## vacuum-separated Hf0.5Zr0.5O2 (011) slab containing 4 cation planes and constructed from the non-centrosymmetric orthorhombic structure (space group Pca2_1), polar axis c, Hf and Zr in alternate planes, with 1 × (F⁻ added on the positive face and O replaced by F on the negative face) per 37 Å² cell
one-shot HSE06 on r2SCAN+rVV10 orbitals and geometries results
remark: not checked against measurements
E_surf (mean of both faces, relative to the crystal and free HF and H2O at 0 K): 0.77 J/m^2
energy with respect to the bulk monoclinic (P21/c) phase and isolated HF and H2O molecules at 0 K: 515.4 meV per cation
polymorph energy of the bulk from which the slab was cut, measured from the monoclinic (P21/c) bulk: 66.1 meV per cation
per-pair energy of placing charges on the bare film's surfaces by reaction with HF and elimination of H2O (negative means energetically favourable): -4.105 eV
shift in bulk-based ionization potential from the bare-slab value (averaged over both surfaces): 1.10 eV

## vacuum-separated HfO2 (101) slab containing 8 cation planes and constructed from the non-centrosymmetric orthorhombic structure (space group Pca2_1), polar axis c, with 3 H2O taken up on each face and 1 × (H⁺ taken off on the positive face and H⁺ added on the negative face) per 36 Å² cell
r2SCAN on r2SCAN+rVV10 geometries results
remark: not checked against measurements
E_surf (mean of both faces, relative to the crystal and free H2O at 0 K): -0.15 J/m^2
relative energy ΔE taking the bulk m-phase (P21/c) and isolated H2O at 0 K as zero: 18.8 meV per cation
polymorph energy of the bulk from which the slab was cut, measured from the monoclinic (P21/c) bulk: 61.7 meV per cation
ΔE per cell for H2O uptake by the bare film (ΔE < 0 is favorable): -10.218 eV

## vacuum-separated ZrO2 (111) slab containing 3 cation planes and constructed from the non-centrosymmetric orthorhombic structure (space group Pca2_1), polar axis c, with 1 × (OH⁻ added on the positive face and H⁺ added on the negative face) per 46 Å² cell
one-shot HSE06 on r2SCAN+rVV10 orbitals and geometries results
remark: not checked against measurements
E_surf (mean of both faces, relative to the crystal and free H2O at 0 K): 0.92 J/m^2
relative energy ΔE taking the bulk m-phase (P21/c) and isolated H2O at 0 K as zero: 499.7 meV per cation
polymorph energy of the bulk from which the slab was cut, measured from the monoclinic (P21/c) bulk: 62.4 meV per cation
adsorption energy ΔE_ads of H2O on the bare slab, normalized per pair of surface charges added (negative if stabilizing): -1.564 eV